Crystal  Space group  Method  Formation energy [eV/atom]  measured
Tl2VF6  I4/mmm  r2SCAN  -2.7  -
pyrite-type SiP2  Pa-3  r2SCAN  -0.1  -
Zn2SiO5  Imm2  r2SCAN+rVV10  -1.9  -
ordered Ba0.5Sr0.5O  R-3m  r2SCAN  -2.8  -
L12 Ti3Al  Pm-3m  r2SCAN  -0.3  Ti3Al (P63/mmc): formation enthalpy = -100.4 kJ/mol (300 K)
palmierite-type Ba3(PO4)2  -  r2SCAN  -3.2  formation enthalpy = -998 kcal/mol, or -3.329 eV/atom (298 K)
Hf2TiN3  P63/mmc  r2SCAN  -1.8  -
SrCoF5  P21/c  r2SCAN+U  -3.1  -
Cd2ZnO3  Imm2  r2SCAN  -1.3  -
L12 UIn3  -  r2SCAN  -0.3  formation enthalpy = -63.7 kJ/mol (AuCu3 type, 298 K, dynamic differential calorimetry)
Cu2Sn  P63/mmc  r2SCAN  0.2  -
CoAlSi  P21/m  r2SCAN  -0.4  -
CsMgI3  P63/mmc  r2SCAN  -1.5  -
TlCu4S3  P4/mmm  r2SCAN  -0.3  -
MgSn2O3  Pnma  HSE06  -1.7  -
Y3NiAlSe7  P63  r2SCAN  -1.6  -
Gd  Fm-3m  r2SCAN  0.2  -
NaAgCdSe2  P2/m  r2SCAN  -0.7  -
PaZn3  P63/mmc  r2SCAN  -0.1  -
MgCoO2  P21/m  r2SCAN+U  -2.1  -
rhombohedral GeSe  -  r2SCAN+rVV10  -0.2  GeSe (Pnma): formation enthalpy = -50.3 kJ/mol (298.15 K, fluorine combustion calorimetry)
Ru2BeGe  Fm-3m  r2SCAN+rVV10  -0.3  -
rock-salt ScSe  Fm-3m  r2SCAN+rVV10  -1.8  -
Ba3P4  Fdd2  r2SCAN  -1.2  -
BaSrDyBiO6  F-43m  r2SCAN  -2.6  -
delta-AuSn  P63/mmc  r2SCAN  -0.1  formation enthalpy = -31 kJ/mol (nickel arsenide structure)
NbVCl6  P-31m  r2SCAN+U+rVV10  -1.5  -
MnFe2Co3  P4/mmm  OFR2  -0.1  -
CaFeB  P4/nmm  r2SCAN+rVV10  -0.1  -
ScNiSn  Pnma  r2SCAN  -0.6  -
YPb3  Pm-3m  r2SCAN  -0.4  formation enthalpy = -0.2905 eV/atom (direct isoperibol calorimetry)
Dy2IrGa3  P63/mmc  r2SCAN  -0.8  -